Calculated properties

compound & system & method & net Bader charge of the carbon atom in the ground state [e] & q$_{Bader}$(C) with the core hole (hole charge included) [e] & number of electrons gained by the adsorbate on core-hole formation from Bader analysis, which overestimates the charge transfer \\
\hline
α-cristobalite SiO$_2$(101) surface with 4.9 single silanol groups per nm² & C atom (in a molecule with no bond to the surface; bonded to 3 H and C) of intact adsorbed Si(nPr)(OMe)3, coverage = 0.61/nm2 & r²SCAN on r²SCAN+rVV10 geometries & 0.01 & -1.10 & 0.04 \\